Bi1 F7 Tl4 (C2/m, #12) by DFT (r2SCAN) → r²SCAN energy gap without spin-orbit interaction 3.26 eV
Cs3AcNb2O8 (P-3m1) by DFT (r2SCAN) → r²SCAN energy gap without spin-orbit interaction 5.05 eV
PbBeGeO4 (Cm) by DFT (r2SCAN) → r²SCAN energy gap without spin-orbit interaction 4.39 eV
H6 Ir1 Mg1 Tl1 (P312, #149) by DFT (r2SCAN) → r²SCAN energy gap without spin-orbit interaction 2.01 eV
Na2 O2 Pd1 (Immm, #71) by DFT (r2SCAN) → r²SCAN energy gap without spin-orbit interaction 1.58 eV
RbTlPdBr4 (Pmmm) by DFT (r2SCAN) → r²SCAN energy gap without spin-orbit interaction 1.28 eV
NaLiTeF6 (P42nm) by DFT (r2SCAN) → r²SCAN energy gap without spin-orbit interaction 4.48 eV
C3HI2NS (P21/c, #14) by DFT (r2SCAN) → r²SCAN energy gap without spin-orbit interaction 3.09 eV